First-principles data

tetragonal germanium dioxide, Ga on the Ge site, net magnetization 1 μB (q = 0), 0 μB (q = -1) by HISS (remark: such barriers missed their lab check, and real ones can be far lower) -> classical electron capture barrier at charge 0 from the configuration coordinate diagram 1.17 eV
beta-Si3N4 (P63/m), Hf on Si's site next to interstitial O, net spin 1 μB at charge -1 and 0 μB at charge -2, in a metastable form at charge -1 by HSE06 (remark: one charge is never the lowest (negative U); such barriers missed their lab check, and real ones can be far lower) -> classical electron capture barrier at charge -1 from the configuration coordinate diagram 2.17 eV, nonradiative electron capture barrier in the Marcus approximation, charge state -1 before capture 2.43 eV, Marcus barrier height for hole trapping at the defect with charge -2 0.25 eV